Simulation summary

germanium, W on a lattice site, at the measured lattice, charge 0, spin 1, about Td symmetry, nucleus: Ge with 4 Ge at 2.45 Å, 4.03 Å from the atom with the most spin, mean of 12 alike / PBEsol on HSE06 geometries / net spin within the atom's Voronoi cell 0.019 electrons
monoclinic hafnia, In substituting for Hf adjacent to Y substituting for Hf, charge -1, spin 1/2, about C1 symmetry, nucleus: Hf with 7 O at 2.03 to 2.24 Å, 2.13 Å from the atom with the most spin / HSE06 (remark: this charge is never the stable one) / net spin within the atom's Voronoi cell -0.010 electrons / p-orbital spin population in the atom's PAW sphere -0.001 electrons / atomic d spin population ρ_d (PAW sphere) -0.010 electrons
4H-silicon carbide (space group P6_3mc, No. 186), Hg substituting for Si, 4H polytype, charge +1, spin 3/2, on the hexagonal site of Si, about C3v symmetry, nucleus: Hg with 4 C at 2.18 to 2.19 Å, part of the defect, 2.18 Å from the atom with the most spin / DD-PBE0 on HSE06 geometries / net spin within the atom's Voronoi cell 0.300 electrons
zinc-blende Si0.5Ge0.5, S substituting for Si, an ordered alloy, charge +1, spin 1/2, about Td symmetry, nucleus: Ge with 4 Si at 2.40 Å, 7.75 Å from the atom with the most spin, mean of 12 alike / PBEsol on HSE06 geometries / net spin within the atom's Voronoi cell 0.004 electrons
hafnon (hafnium silicate), Si-on-Hf antisite adjacent to an O vacancy, charge +1, spin 1/2, about Cs symmetry, nucleus: Si with 5 O at 1.69 to 1.98 Å and 1 Si at 2.54 Å, part of the defect, 4.28 Å from the atom with the most spin / DD-PBE0 on HSE06 geometries (remark: this charge is never the stable one) / net spin within the atom's Voronoi cell 0.008 electrons
silicon, Au on a lattice site adjacent to an interstitial Mn atom, charge -1, spin 5/2, about C3v symmetry, nucleus: Au with 4 Si at 2.33 to 2.43 Å and 1 Mn at 2.52 Å, part of the defect, 2.52 Å from the atom with the most spin / HSE06 (remark: sensitive to the k-mesh) / net spin within the atom's Voronoi cell 0.041 electrons / p-orbital spin population in the atom's PAW sphere 0.004 electrons / atomic d spin population ρ_d (PAW sphere) 0.018 electrons
monoclinic zirconium dioxide (space group P2_1/c, No. 14), Os substituting for Zr, charge -1, spin 1/2, about C1 symmetry, nucleus: Zr with 7 O at 2.06 to 2.26 Å, 3.19 Å from the atom with the most spin / r²SCAN on HSE06 geometries / net spin within the atom's Voronoi cell 0.000 electrons
gallium arsenide, Ag substituting for Ga, charge -1, spin 1/2, about C1 symmetry, nucleus: As with 3 Ga at 2.42 to 2.44 Å and 1 Ag at 2.55 Å, with the most spin / HSE06 (remark: sensitive to the k-mesh) / net spin within the atom's Voronoi cell 0.300 electrons / PAW-sphere s spin population of the atom 0.009 electrons / p-orbital spin population in the atom's PAW sphere 0.162 electrons
ordered Hf0.5Zr0.5O2 (space group Pc, No. 7), F substituting for O adjacent to Ga substituting for Hf, polar orthorhombic phase, Hf and Zr in alternate (001) planes, charge +1, spin 1/2, on the O site with 2 Hf and 1 Zr at a mean 2.11 Å, about C1 symmetry, nucleus: Hf with 7 O at 2.01 to 2.40 Å, 2.4 Å from the atom with the most spin / r²SCAN on HSE06 geometries (remark: a lower, rearranged state exists) / net spin within the atom's Voronoi cell -0.009 electrons
α-quartz SiO2 (space group P3221), C on O's site next to S on O's site, charge +1, spin 1/2, about C1 symmetry, nucleus: Si with 3 O at 1.60 to 1.64 Å and 1 C at 1.86 Å, 1.86 Å from the atom with the most spin / r²SCAN on HSE06 geometries / net spin within the atom's Voronoi cell 0.010 electrons
cubic Y2O3 (space group Ia-3), Al on Y's site next to N on O's site, charge +2, spin 1/2, on the Y site with 6 O at a mean 2.28 Å, about C1 symmetry, nucleus: Y with 6 O at 2.19 to 2.54 Å, 3.47 Å from the atom with the most spin / HSE06 / net spin within the atom's Voronoi cell 0.004 electrons / PAW-sphere s spin population of the atom 0.001 electrons / p-orbital spin population in the atom's PAW sphere 0.004 electrons / atomic d spin population ρ_d (PAW sphere) 0.002 electrons / atomic f spin population ρ_f (PAW sphere) 0.001 electrons
zircon-type ZrSiO4, F substituting for O adjacent to a Zr vacancy, charge 0, spin 1/2, about C1 symmetry, nucleus: Si with 4 O at 1.60 to 1.69 Å, 1.69 Å from the atom with the most spin / HSE06 (remark: this charge is never the stable one) / net spin within the atom's Voronoi cell -0.005 electrons / PAW-sphere s spin population of the atom -0.004 electrons / p-orbital spin population in the atom's PAW sphere -0.009 electrons / atomic d spin population ρ_d (PAW sphere) 0.002 electrons
tetragonal STO (space group I4/mcm, No. 140), Cr substituting for Ti, charge -1, spin 3/2, about C1 symmetry, nucleus: Cr with 6 O at 1.97 to 1.99 Å, part of the defect and with the most spin / DD-PBE0 on HSE06 geometries (remark: some of the distortion may be the host's own; its structure isn't quite that of the measured centre) / net spin within the atom's Voronoi cell 2.719 electrons
beta-silicon nitride, Al substituting for Si adjacent to a Si-on-N antisite, charge +1, spin 1/2, on the N site with 3 Si at a mean 1.73 Å, about C1 symmetry, nucleus: Si with 1 N at 1.92 Å, 2 Si at 2.21 Å and 1 Al at 2.49 Å, part of the defect and with the most spin / PBEsol on HSE06 geometries (remark: this charge is never the stable one) / net spin within the atom's Voronoi cell 0.439 electrons
alpha-aluminum oxide, interstitial Pt atom, charge -1, spin 1/2, about C1 symmetry, nucleus: Pt with 3 O at 2.15 to 2.24 Å and 4 Al at 2.29 to 2.31 Å, part of the defect and with the most spin / HSE06 (remark: this charge is never the stable one) / net spin within the atom's Voronoi cell 0.222 electrons / PAW-sphere s spin population of the atom 0.157 electrons / p-orbital spin population in the atom's PAW sphere -0.001 electrons / atomic d spin population ρ_d (PAW sphere) 0.006 electrons
cubic diamond (carbon), Ni on a lattice site, charge -2, spin 1, about C3v symmetry, nucleus: C with 3 C at 1.48 to 1.50 Å and 1 Ni at 1.78 Å, 1.78 Å from the atom with the most spin, mean of 3 alike / r²SCAN on HSE06 geometries / net spin within the atom's Voronoi cell 0.176 electrons
indium phosphide, As substituting for In, charge +1, spin 1/2, about Td symmetry, nucleus: In with 4 P at 2.56 to 2.57 Å, 6.5 Å from the atom with the most spin, mean of 12 alike / PBEsol on HSE06 geometries / net spin within the atom's Voronoi cell 0.003 electrons